- Ta2S5 (space group Cmmm, No. 65), under 4.5 GPa pressure: PBEsol volume 22.6 Å³/atom